MoMn3Te8 (R-3m) was studied in BEEF-vdW, where its net magnetic moment equals 0.81 μB/atom.